First-principles data

compound	space group	system	theory	remark	result	measured
orthorhombic TaMo5W3	Imm2	-	SevenNet-0 (machine-learned potential)	-	Hill-averaged shear modulus G_H 28.04 GPa; Young's modulus (Voigt–Reuss–Hill average) 81.18 GPa; maximum zone-centre vibrational frequency of the computational cell 189.6 cm-1; mixing enthalpy with respect to I4/mmm TaW8 and I4/mmm TaMo8 -15.04 meV per atom; isotropic Poisson ratio (VRH) 0.447; polycrystalline P-wave velocity 4.629 km/s	-
D0c Pt3Al	-	point defect Pd_Al, 25% Pd	HSE	-	density of states within about 0.4 eV of the Fermi energy 0.636 states/eV per atom	-
BaAl4O7	Pmn21	Ga substituting for Al (site 2 of 2), 12.5% Ga	GGA-PBEsol	-	median optical transition energy 10.51 eV	-
KAgF5	-	(100)-cut slab, about 13 Å thick (on the ordered crystal's own axes), with Cl for the outermost F	HISS	-	work function 9.04 eV	-
TiRh3	-	(111)-cut slab, about 13 Å thick, with Co for the outermost Rh	r²SCAN	doubtful	density of states within about 0.2 eV of the Fermi energy 0.842 states/eV per atom; spin polarisation near the Fermi level -14.96 %; maximum atom-resolved spin moment 1.843 Bohr magnetons	-
orthorhombic RuCo4Ni3	Pmmm	point defect V_Co^0 (next to 4 Co, 6 Ni and 2 Ru), 32-atom cell	r²SCAN	-	density of states within about 0.4 eV of the Fermi energy 0.902 states/eV per atom; spin polarisation near the Fermi level -54.29 %; net μ_spin per cell 43.7 Bohr magnetons; maximum atom-resolved spin moment 2.104 Bohr magnetons	-
cubic VCrRuGa(110) surface	F-43m	8.4 Å film	GGA-PBEsol	doubtful	work function 4.66 eV	-
tetragonal HfZr3N4(110) surface	P4/mmm	6.8 Å film	GGA-PBEsol	-	E_surf 1.61 J/m^2	-
hexagonal HfPdGe	P6_3mc	point defect V_Hf^0, 36-atom cell, from the pure elements	TM	doubtful: it includes the strain energy of another functional's geometry	defect formation energy 3.56 eV	-
rhombohedral Y3SbO6	R-3	-	r²SCAN	-	mean atomic volume 15.2 Å³ per atom	-
monoclinic RhCu5	C2/m	-	r²SCAN	-	shortest nearest-neighbor distance 2.517 angstrom	-
Mg2GeO4	Fd-3m	-	AM05	-	calculated width of the largest electronic gap close to E_F 2.917 eV; calculated energy separation between the highest filled and lowest empty states 2.917 eV	Mg2GeO4 (spinel, Fd-3m): optical gap = 5.1 eV (film, spectroscopic ellipsometry)